Calculated properties

Formula & System & Method & Remark & log10 of the relative uptake rate on W(110) versus SiO$_{2}$ at 150 °C & log10 of the relative uptake rate on W(110) versus SiO$_{2}$ at 250 °C & log10 of the relative uptake rate on W(110) versus SiO$_{2}$ at 350 °C \\
\hline
bare W(110) vs. a-SiO$_{2}$ (4.1 OH/nm²) & initial uptake of tris(dimethylamino)silane with no inhibitor, precursor pressure at the surface 10 Pa & transition-state theory on rev-vdW-DF2//r2SCAN+rVV10 (no better than guessing on published processes) & this method missed its lab check on sticking probabilities; first steps on ideal surfaces, not a film's selectivity; one patch of a glass that a learned potential made; the slab has a lower form; this approach missed its lab check on selectivity; uptake on W(110) may be too high & 2.9 & 3.8 & 4.4 \\